[r²SCAN] (11-20)-oriented TaVB4 surface [#191], 4.6 Å thick: computed band gap = 0.00 eV
[r²SCAN] Ta2MnCo [#123], neutral Mn vacancy, 32 atoms/cell: density of states within about 0.4 eV of the Fermi level = 0.452 states/eV per atom, spin polarisation near the Fermi level = 40.39 %, net spin moment of the cell = 13.37 μB, largest spin moment on one atom = 1.618 μB
[r²SCAN] (10-11)-oriented Li2CaAg2P2 surface [#166], 3.6 Å thick: electron affinity = 2.92 eV
[r²SCAN] CaZnO2 [Pnma]: volume = 11.9 Å³ per atom